First-principles data

Calculations on PdAgBr6 [C2/m] with r2SCAN+D3(BJ) yield an E_f of -0.46 eV/atom. With optB86b-vdW, we obtain for MgLa3N [Pmmm] an E_f of -0.64 eV/atom. Calculations on ScTaS₄ [P2/m] with r2SCAN+rVV10 (remark: doubtful: it includes the strain energy of another functional's geometry) yield an E_f of -1.59 eV/atom. Calculations on Al₃B₅N₆As₂ [Pmm2] with MS-B86bl (remark: doubtful: it includes the strain energy of another functional's geometry) yield an E_f of -0.17 eV/atom. With LDA, we obtain for HfTiCoIn [P4mm] an E_f of -0.29 eV/atom. With GGA-PBEsol, we obtain for CoRhH₆ [R3̄] an E_f of 0.12 eV/atom. Calculations on NiPtGe₂ [P2₁/m] with GGA-PBEsol yield an E_f of -0.32 eV/atom. Calculations on ordered Cu₂Te₀.₅Se₂.₅ [I4/m] with HSE06 (remark: doubtful: it includes the strain energy of another functional's geometry) yield an E_f of -0.02 eV/atom. Calculations on CuGa₃ [Cmmm] with AM05 (remark: doubtful: it includes the strain energy of another functional's geometry) yield an E_f of 0.03 eV/atom. With GGA-PBEsol, we obtain for In2Al5As6Sb [R3m] an E_f of -0.29 eV/atom. Calculations on EuNi₄Sb₂ [P4₂/mnm] with HSE06 (remark: doubtful: it includes the strain energy of another functional's geometry) yield an E_f of -0.34 eV/atom. Calculations on ZrAl₂N [Cmmm] with PET-OMAD-S (machine-learned potential) yield an E_f of -0.66 eV/atom. Calculations on Sb3Te3O [P63/m] with r²SCAN yield an E_f of -0.30 eV/atom. Calculations on Cu₂GeO₃ [Imm2] with MACE-MPA-0 (machine-learned potential) yield an E_f of -0.99 eV/atom. With MACE-MPA-0 (machine-learned potential), we obtain for V3NbMn4 [Pmmm] an E_f of -0.24 eV/atom. Calculations on NbCo2Sb [Fm-3m] with GGA-PBEsol yield an E_f of -0.05 eV/atom. Calculations on AuInSTe [R3m] with rSCAN yield an E_f of -0.27 eV/atom. With HSE06+D3(BJ), we obtain for C10H6Cl2AgI4N2 [P-1] (remark: doubtful: it includes the strain energy of another functional's geometry) an E_f of 0.02 eV/atom. Calculations on Zr₂Sn₂PtSe₁₀ [P3m1] with vdW-DF-C09 (remark: doubtful: it includes the strain energy of another functional's geometry) yield an E_f of -0.78 eV/atom. With MACE-MPA-0 (machine-learned potential), we obtain for MgTa₃Fe₈ [R3m] an E_f of -0.15 eV/atom. With PBEsol+D3, we obtain for ordered Al₀.₈Ga₀.₂P [I4̄] an E_f of -0.53 eV/atom. Calculations on Hf₄InC₃ [P6₃/mmc] with PET-OMAD-S (machine-learned potential) yield an E_f of -0.91 eV/atom. With GGA-PBEsol, we obtain for Li2SOH2 [P1] (P1 order with 58% unlike pairs) an E_f of -1.16 eV/atom. With SevenNet-0+D3(BJ) (machine-learned potential), we obtain for SrLi₂Se₂ [I4₁/amd] an E_f of -1.45 eV/atom. Calculations on Fe₂NiPt [P4/mmm] with r²SCAN yield an E_f of -0.24 eV/atom. Calculations on Al2MoO6 [P-31m] with WC yield an E_f of -2.57 eV/atom. Calculations on CoV₃Ge₂ [P3m1] with r²SCAN (remark: doubtful: it includes the strain energy of another functional's geometry) yield an E_f of -0.20 eV/atom. With r²SCAN, we obtain for Ta3NiGe2Si2 [Pmm2] an E_f of -0.14 eV/atom. With GGA-PBEsol, we obtain for RaAg₂SiSe₄ [I222] an E_f of -0.74 eV/atom. With MACE-MPA-0 (machine-learned potential), we obtain for Ag2GaBiGeO6 [C2] an E_f of -1.22 eV/atom. With TM, we obtain for lead manganese tungstate (Pb₂MnWO₆) [P2₁/c] (remark: not the ground state; doubtful: it includes the strain energy of another functional's geometry) an E_f of -1.72 eV/atom. Calculations on BiAsTe₃ [C2/m] with r2SCAN+D4+SOC yield an E_f of -0.05 eV/atom.